Computed values

amorphous GaZnO_x (Ga/Zn = 5/1), O atom (bonded to 2 Ga and 1 Zn; 3.62 Å from the defect) at an O vacancy (charge 0; the missing O was bonded to 3 Ga; nearest metals Ga at 1.6 Å, Ga at 1.6 Å, Ga at 2.9 Å, Zn at 3.7 Å and Ga at 3.7 Å) by LAK on r2SCAN geometries (remark: such values missed their lab check; a learned potential made the glass) -> quadrupole coupling C_Q of ¹⁷O 4.79 MHz
amorphous In-Ga-Zn oxide (In:Ga:Zn = 1:4:1), O atom (neighbours Ga at 1.80 Å (which has 4 O), Ga at 1.81 Å (4 O), Ga at 2.00 Å (4 O); 2.34 Å from the defect) at interstitial H (charge -1; as H on metal; nearest metals Ga at 1.6 Å, Zn at 1.8 Å, Ga at 2.8 Å, Ga at 2.9 Å and Ga at 3.0 Å) by HSE06 on r2SCAN geometries (remark: such values missed their lab check; a learned potential made the glass; usually not the lowest form at this charge) -> quadrupole coupling C_Q of ¹⁷O 5.98 MHz, field-gradient asymmetry η 0.68
amorphous InGaZnO_x (In/Ga/Zn molar ratio 2/3/1), O atom (bonded to 2 In and 1 Ga at 1.86 to 2.14 Å), pristine structure from quench run 6 by DFT-r2SCAN (remark: such values missed their lab check; a learned potential made the glass) -> quadrupole coupling C_Q of ¹⁷O 5.07 MHz, field-gradient asymmetry η 0.42